Ir(MeCp) adsorbed on Ir(111) precovered with 3.7 N per nm² (simulation cell of 1.61 nm² in the surface plane) was studied in rev-vdW-DF2 (remark: this method missed its lab check on clean surfaces; the clean surface's cell may differ in width), where its change in adsorption energy relative to the clean surface (positive = weaker binding) equals 0.04 eV.
SiH<sub>3</sub> coadsorbed with acac on Mo(110) (acac preadsorbed at 2.3 nm⁻²) (1.75 nm² cell, acac: acetylacetonate) was studied in RPBE//rev-vdW-DF2 (remark: the same calculation in rev-vdW-DF2 missed its lab check on clean surfaces; the layer has a lower arrangement that the search missed; the clean surface's cell may differ in width), where its change in adsorption energy relative to the clean surface (positive = weaker binding) equals 0.53 eV.
NH<sub>3</sub> on the cymene-covered Ru(10-15) surface (0.6 cymene nm⁻²) (1.69 nm² cell, cymene: p-cymene) was studied in rev-vdW-DF2 (remark: this method missed its lab check on clean surfaces; the search may have missed a lower arrangement of the layer; the clean surface's cell may differ in width), where its change in adsorption energy relative to the clean surface (positive = weaker binding) equals 0.14 eV.
atomic Cl on Si-terminated tetragonal MoSi<sub>2</sub>(112) with 2.4 (CH<sub>3</sub>)<sub>3</sub>CN per nm² preadsorbed (simulation cell of 1.65 nm² in the surface plane) was studied in RPBE//rev-vdW-DF2 (remark: the same calculation in rev-vdW-DF2 missed its lab check on clean surfaces; the clean surface's cell may differ in width), where its change in adsorption energy relative to the clean surface (positive = weaker binding) equals 0.30 eV.
Within optB88-vdW//rev-vdW-DF2, IrCl3 adsorbed on Si-terminated IrSi(011) (axes b < a < c) precovered with 8.3 I per nm² (1.57 nm² cell) (remark: the same calculation in rev-vdW-DF2 missed its lab check on clean surfaces; the layer rearranges into a higher form than its reference, and a lower one may exist; it may split as it lands; a bond is so stretched that an adsorbate may be little more than its pieces; an adsorbed state may be short-lived; the clean surface was searched harder than the layer) is found to have a change in adsorption energy relative to the clean surface (positive = weaker binding) of 2.40 eV.
CoCl adsorbed on Co/Si-terminated CoSi(100) precovered with 3.4 N(CH3)2 per nm² (1.17 nm² cell) was studied in r2SCAN+rVV10//rev-vdW-DF2 (remark: the same calculation in rev-vdW-DF2 missed its lab check on clean surfaces; the energy of spin polarization is rev-vdW-DF2's; the slab's lower magnetic state isn't used), where its change in adsorption energy relative to the clean surface (positive = weaker binding) equals -0.46 eV.
Within rev-vdW-DF2, SiHCl3 adsorbed on Ni/Si-terminated NiSi(111) precovered with 1.9 (Cp) per nm² (1.54 nm² cell) (remark: this method missed its lab check on clean surfaces; the clean surface's cell may differ in width) is found to have a change in adsorption energy relative to the clean surface (positive = weaker binding) of -0.09 eV.
Within RPBE//rev-vdW-DF2, the SiH<sub>3</sub>SiHSiH<sub>3</sub> adsorbate on the Si termination of CoSi<sub>2</sub>(111) with an existing CO adlayer (3.6 CO nm⁻²) (simulation cell of 1.12 nm² in the surface plane) (remark: the same calculation in rev-vdW-DF2 missed its lab check on clean surfaces; an adsorbed state may be short-lived; a bond is so stretched that an adsorbate may be little more than its pieces) is found to have a change in adsorption energy relative to the clean surface (positive = weaker binding) of 0.90 eV.
the SiH<sub>4</sub> adsorbate on the Si termination of TaSi<sub>2</sub>(10-12) with an existing N(CH<sub>3</sub>)<sub>2</sub> adlayer (3.9 N(CH<sub>3</sub>)<sub>2</sub> nm⁻²) (simulation cell of 1.53 nm² in the surface plane) was studied in RPBE//rev-vdW-DF2 (remark: the same calculation in rev-vdW-DF2 missed its lab check on clean surfaces; the layer rearranges into a higher form than its reference, and a lower one may exist; an adsorbed state may be short-lived), where its change in adsorption energy relative to the clean surface (positive = weaker binding) equals 0.78 eV.
the SiH<sub>4</sub> adsorbate on the Si termination of NbSi<sub>2</sub>(10-12) with an existing N(CH<sub>3</sub>)<sub>2</sub> adlayer (3.9 N(CH<sub>3</sub>)<sub>2</sub> nm⁻²) (simulation cell of 1.53 nm² in the surface plane) was studied in RPBE//rev-vdW-DF2 (remark: the same calculation in rev-vdW-DF2 missed its lab check on clean surfaces; the layer rearranges into a higher form than its reference, and a lower one may exist; it may split as it lands; an adsorbed state may be short-lived), where its change in adsorption energy relative to the clean surface (positive = weaker binding) equals 0.84 eV.
Within RPBE//rev-vdW-DF2, Rh(CH2CHCH2)3 adsorbed on Rh(111) precovered with 5.7 NH per nm² (1.57 nm² cell) (remark: the same calculation in rev-vdW-DF2 missed its lab check on clean surfaces; an adsorbed state may be short-lived; it may split as it lands; it binds differently on the clean surface) is found to have a change in adsorption energy relative to the clean surface (positive = weaker binding) of -0.19 eV.
Within RPBE//rev-vdW-DF2, SiHCl<sub>2</sub>/C54-TiSi<sub>2</sub>(111) (Si termination, C<sub>6</sub>H<sub>6</sub> precoverage 1.7 nm⁻²) (simulation cell of 1.82 nm² in the surface plane) (remark: the same calculation in rev-vdW-DF2 missed its lab check on clean surfaces; the clean surface's cell may differ in width) is found to have a change in adsorption energy relative to the clean surface (positive = weaker binding) of -0.14 eV.